Simulation summary

At the WC level, HfTiCo3GeSi3 (Pm) (+4.5% shear strain between [010] and [001]) shows an electronic density of states near the Fermi level (within about 0.2 eV) of 0.678 states/eV per atom.
At the DFT (PBEsol) level, RuCoPtAg (Pmmm) shows an electronic density of states near the Fermi level (within about 0.2 eV) of 1.475 states/eV per atom, a mean carrier speed at the Fermi energy of 2.561 10⁵ m/s, a spin polarization ratio near the Fermi energy of -26.90 % and a largest on-site spin moment of 1.734 μB.